Compound  System  Functional  Remark  Reaction energy for passivation exchanging atoms with gas-phase O2 and H2, Fermi level at mid-gap of GaN, exothermic negative [eV]  Passivation energy E_pass (H2O in, 1/2 H2 out, negative = exothermic) at midgap Fermi level of GaN [eV]
a Ga dangling bond (backed by three N) with added OH near the interface of Si3N4 on the polar faces of GaN  0.6 Å into the GaN from interface 1, the Ga face, (0001), of GaN against Si3N4  HISS  one site in one model; the site was built around H, so may be tight; a lower structure may be missing; the passivant also bonds to other atoms; its depth differs with its charge; not checked against measurements  -4.19  -1.43